Computed values

| Compound | Space group | Method | Remark | Result | measured |
|---|---|---|---|---|---|
| CsFeP2O7 | P21/c | HSE06 | - | max abs(m) in Fe atomic spheres 4.12 Bohr magnetons | - |
| Ag3NiPd3O8 | C2/m | HSE06 | - | max abs(m) in Ni atomic spheres 1.70 Bohr magnetons; max abs(m) in Pd atomic spheres 0.33 Bohr magnetons | - |
| Sr2Ti2SbAsOF2 | I4mm | HSE06 | - | max abs(m) in Ti atomic spheres 0.66 Bohr magnetons | - |
| Ba2MgMo4(P2O7)4 | P1 | HSE06 | - | max abs(m) in Mo atomic spheres 2.32 Bohr magnetons | - |
| CsMn2PuBr8 | R-3 | HSE06 | - | max abs(m) in Pu atomic spheres 4.81 Bohr magnetons; max abs(m) in Mn atomic spheres 4.37 Bohr magnetons | - |
| NdTbBr5 | P21/m | HSE06 | 4f moments left out | max abs(m) in Nd atomic spheres 0.17 Bohr magnetons; max abs(m) in Tb atomic spheres 0.16 Bohr magnetons | - |
| Cu8Fe2O5(PO4)4 | C2 | HSE06 | - | max abs(m) in Fe atomic spheres 4.04 Bohr magnetons; max abs(m) in Cu atomic spheres 0.77 Bohr magnetons; max abs(m) in O atomic spheres 0.13 Bohr magnetons | - |
| KSrCu2F8 | I-4 | HSE06 | - | max abs(m) in Cu atomic spheres 0.81 Bohr magnetons | - |
| SrZnCo2F8 | P2/m | HSE06 | - | max abs(m) in Co atomic spheres 2.65 Bohr magnetons | - |
| Fe6OF11 | P1 | HSE06 | - | max abs(m) in Fe atomic spheres 3.88 Bohr magnetons; max abs(m) in O atomic spheres 0.24 Bohr magnetons | - |
| BaInN | C2/m | HSE06 | - | max abs(m) in N atomic spheres 0.20 Bohr magnetons | - |
| NaCeSnCl6 | P-31c | HSE06 | - | max abs(m) in Ce atomic spheres 0.98 Bohr magnetons | - |
| CrZrTaO6 | P42nm | HSE06 | - | max abs(m) in Cr atomic spheres 2.48 Bohr magnetons | - |
| Cu2MnSbO4 | P-3m1 | HSE06 | - | max abs(m) in Mn atomic spheres 3.87 Bohr magnetons; max abs(m) in O atomic spheres 0.12 Bohr magnetons | - |
| Mg30ZnCoO32 | P4/mmm | HSE06 | - | max abs(m) in Co atomic spheres 2.62 Bohr magnetons | - |
| LaVO3 | Imma | HSE06 | - | max abs(m) in V atomic spheres 1.50 Bohr magnetons | LaVO3 (phase not stated): ordered moment 1.31 μB (for V, 4.2 K) |